Within PBEsol, CHf<sub>4</sub>N<sub>3</sub> (space group P4/mmm, no. 123) is found to have a net magnetic moment of 0.00 μB/atom. Within r2SCAN+rVV10, Cu<sub>3</sub>H<sub>3</sub>NiPd<sub>3</sub> (space group I4mm, no. 107) is found to have a net magnetic moment of 0.00 μB/atom. Within r2SCAN, BeGa<sub>2</sub>O<sub>4</sub> (space group P2<sub>1</sub>/m, no. 11) is found to have a net magnetic moment of 0.00 μB/atom. InO<sub>5</sub>Ti<sub>2</sub> (space group C2/m, no. 12) was studied in revTPSS, where its net magnetic moment equals 0.00 μB/atom. As<sub>8</sub>Ba<sub>2</sub>Ce<sub>3</sub>RaSrTh (space group C2/m, no. 12) was studied in r2SCAN+rVV10, where its net magnetic moment equals 0.00 μB/atom. LiNbCoGa (space group F-43m) was studied in r2SCAN, where its net magnetic moment equals 0.00 μB/atom. InN<sub>2</sub>W (space group P-6m2, no. 187) was studied in PBEsol, where its net magnetic moment equals 0.00 μB/atom. Within PBEsol, RuBe2Si (space group P4/mmm) is found to have a net magnetic moment of 0.00 μB/atom. Within r2SCAN, Ir<sub>2</sub>O<sub>8</sub>Sr<sub>3</sub> (space group P-6, no. 174) is found to have a net magnetic moment of 0.00 μB/atom. Within HSE06, ZnSi2As2Te2 (space group P-421m) is found to have a net magnetic moment of 0.00 μB/atom. AgInMg<sub>2</sub>S<sub>4</sub> (space group Cmmm, no. 65) was studied in HSE06, where its net magnetic moment equals 0.00 μB/atom. Within r2SCAN, AsAuSi (space group R3m, no. 160) is found to have a net magnetic moment of 0.00 μB/atom. Within r2SCAN, Hf<sub>3</sub>Os<sub>2</sub>Ru (space group Cmmm, no. 65) is found to have a net magnetic moment of 0.00 μB/atom. Br<sub>2</sub>K<sub>4</sub>O<sub>2</sub> (space group I4/mmm, no. 139) was studied in r2SCAN+rVV10, where its net magnetic moment equals 0.00 μB/atom. AcBe<sub>2</sub>LaO<sub>5</sub> (space group Cc, no. 9) was studied in r2SCAN, where its net magnetic moment equals 0.00 μB/atom. Within r2SCAN+rVV10, CsPaI6 (space group R-3m) is found to have a net magnetic moment of 0.00 μB/atom. KCaBi (space group Pnma) was studied in r2SCAN+rVV10, where its net magnetic moment equals 0.00 μB/atom. C14 Co<sub>2</sub>Mg was studied in r2SCAN, where its net magnetic moment equals 1.08 μB/atom. Within r2SCAN, ORa (space group P6<sub>3</sub>/mmc, no. 194) is found to have a net magnetic moment of 0.00 μB/atom. Within HSE06, beta-O<sub>7</sub>Si<sub>2</sub>Y<sub>2</sub> is found to have a net magnetic moment of 0.00 μB/atom. Bi<sub>2</sub>Ca<sub>2</sub>O<sub>12</sub>Ta<sub>2</sub>Ti (space group P1, no. 1) was studied in r2SCAN, where its net magnetic moment equals 0.00 μB/atom. Within r2SCAN, Ta4Pd5Sn5 (space group I-4) is found to have a net magnetic moment of 0.00 μB/atom. BaGe<sub>2</sub>P<sub>2</sub> (space group P4<sub>2</sub>mc, no. 105) was studied in r2SCAN, where its net magnetic moment equals 0.00 μB/atom. Within r2SCAN, tetragonal perovskite O<sub>3</sub>RbTa (space group P4mm, no. 99) is found to have a net magnetic moment of 0.00 μB/atom.